CaYBi (I4/mmm) was studied in r2SCAN+rVV10, where its unscreened plasma energy of the conduction electrons equals 2.68 eV, its lowest unscreened intraband plasma energy over electric-field directions equals 1.03 eV, its lowest plasmon excitation energy equals 12.47 eV, its opaque-surface solar absorptance α_sol equals 64 %, its fraction of daylight transmitted by a 10-nm-thick film equals 41 % and its hyperbolic bandwidth equals 0.39 eV.
Sr₃Si₂P₄ (C2/c, no. 15) was studied in r2SCAN+rVV10, where its G equals 36.3 GPa, its Young's modulus E equals 89.0 GPa, its Poisson's ratio equals 0.22, its ρ_calc equals 3.29 g/cm3, its bulk modulus equals 53.6 GPa and its Ranganathan–Ostoja-Starzewski anisotropy index equals 0.47.
Within DFT-r2SCAN, BaBiO₃ (R3̄, no. 148) is found to have a CIELAB lightness L* of 44, an a* (CIELAB colour) of -6, a CIELAB b* of 0.00 and a CIELAB chroma of 6.
KCoRuCl₆ (C2, no. 5) was studied in r2SCAN+U+rVV10, where its energy above the hull (EAH) equals 34 meV per atom and its ρ_calc equals 2.98 g/cm3.
BaLaMgSbO₆ (F4̄3m, no. 216) was studied in DFT-r2SCAN, where its bandgap pressure coefficient αP equals 37.8 meV/GPa, its computed band-gap deformation potential dE_g/d ln V equals -5.66 eV, its computed volume deformation potential of the minimum direct band gap equals -6.49 eV and its bulk modulus equals 150 GPa.
CoRh₆Pt (C2/m, no. 12) was studied in DFT-r2SCAN, where its volume per atom equals 13.7 Å3/atom.
Within r2SCAN+rVV10, La₂Co (C2/m, no. 12) is found to have an electric field gradient (EFG) Vzz at cobalt nuclei of -8.92 ×10²¹ V/m², a Co quadrupolar asymmetry parameter ηQ of 0.08, a magnitude of the Co quadrupole coupling constant of 90.6 MHz and a highest zero-field quadrupole resonance frequency of the Co nuclei of 19.4 MHz.
HgSH (P2₁/c, no. 14) was studied in r2SCAN+rVV10, where its formation energy equals -0.13 eV atom⁻¹.
BaMg₆Tl₂ (P4/mmm, no. 123) was studied in DFT-r2SCAN, where its CIELAB lightness L* equals 87, its a* (CIELAB colour) equals 4, its CIELAB b* equals -2 and its CIELAB chroma equals 4.
Y₂OSe₂ (Ibam, no. 72) was studied in r2SCAN shifted to the HSE06 gap, where its n(0) equals 2.52, its high-frequency dielectric constant equals 6.34, its index of refraction at 589 nm equals 2.69, its zero-frequency electronic birefringence Δn(0) equals 0.191, its optical birefringence at 589 nm equals 0.269 and its direct absorption edge (α = 1 μm⁻¹) equals 2.69 eV.
La₄IrGe₃ (Pmm2, no. 25) was studied in DFT-r2SCAN, where its C44 equals 30.1 GPa, its C55 equals 18.9 GPa and its C66 equals 45.5 GPa.
Within r2SCAN+rVV10 shifted to the HSE06 gap, NbClF₈ (Pcca, no. 54) is found to have a refractive index for 589 nm light polarised parallel to the a-axis of 1.65, a real part of the refractive index for E ∥ b at 589 nm of 1.57 and a refractive index nc at 589 nm of 1.67.
The 193Ir Mössbauer spectrum of La₂MnIr₃Sb₄ (P4̄m2, no. 115) was studied in DFT-r2SCAN, where its average isomer shift relative to Ir metal equals -0.42 mm/s.
CaCu₄Ga₆ (P6̄m2, no. 187) was studied in DFT-r2SCAN, where its electric field gradient (EFG) Vzz at calcium nuclei equals -1.17 ×10²¹ V/m², its Ca quadrupolar asymmetry parameter ηQ equals 0.00, its magnitude of the Ca quadrupole coupling constant equals 1.15 MHz and its highest zero-field quadrupole resonance frequency of the Ca nuclei equals 0.247 MHz.
TaMn5Al4 (P4/mmm) was studied in DFT-r2SCAN, where its formation energy equals -0.25 eV atom⁻¹.
Within r2SCAN+rVV10, C12H12N8NiO (P-1) is found to have a Js of 0.033 T.
Within DFT-r2SCAN, CoSeS (Pmn2₁, no. 31) is found to have a Js of 0.24 T and a spin polarisation P(EF) of 100 %.
Within DFT-r2SCAN, BaPtCl₆ (R3̄m, no. 166) is found to have a r2SCAN Eg w/o SOC of 1.75 eV.
Within DFT-r2SCAN, HfNbIr₆ (P4/mmm, no. 123) is found to have an interband imaginary permittivity ε″ at 3 eV of 29 and an interband imaginary permittivity ε″ at 5 eV of 13.
MnScInTe₃ (Cmcm, no. 63) was studied in DFT-HSE06, where its computed band gap Eg equals 1.23 eV.
Within DFT-r2SCAN, La5NiGa2 (Pbam) is found to have a hyperbolic bandwidth of 0.00 eV and an average imaginary part of the interband relative permittivity (800–2500 nm) of 46.
Within r2SCAN + spin-orbit coupling, ordered Hf₀.₅Zr₀.₅O₂ (I4₁/a, no. 88) is found to have a valence-band spin splitting of 0.00 meV, a valence-band spin-splitting coefficient α of 0.00 eV Å, a spin splitting ΔCB of 0.00 meV and a conduction band spin splitting parameter αc of 0.00 eV Å.
Sc6Co2Sn (Immm) was studied in DFT-r2SCAN, where its Sn 5p electron count per atom (filled states) equals 3.5 and its mean energy of the filled tin 5p states measured from the Fermi level equals -2.57 eV.
Within r2SCAN shifted to the HSE06 gap, SmHoY₂N₄ (P2/m, no. 10) is found to have a n(0) of 3.06, a high-frequency dielectric constant of 9.38, an index of refraction at 589 nm of 2.91, a zero-frequency electronic birefringence Δn(0) of 0.006, an optical birefringence at 589 nm of 0.021 and a direct absorption edge (α = 1 μm⁻¹) of 1.17 eV.